DFT results

* MgSc5S6 (#12): DFT-r2SCAN distance between the nearest magnesium and sulfur atoms 2.55 Å, distance between the nearest scandium and sulfur atoms 2.59 Å
* K3LiP2O7 (#20): DFT-r2SCAN distance between the nearest phosphorus and oxygen atoms 1.52 Å, distance between the nearest lithium and oxygen atoms 1.96 Å, distance between the nearest potassium and oxygen atoms 2.67 Å